First-principles data

Q: What does DFT-r2SCAN give for substitutional Mn at the Ru site of the Σ5 (310)[001] symmetric tilt grain boundary in CsCl-type RuAl (solute swapped for a Ru atom 1.2 Å from the plane of the boundary, one per 0.84 nm² of boundary area) (remark: not checked against measurements)?
A: The segregation energy from a substitutional site in bulk RuAl (negative if bound) is 0.41 eV.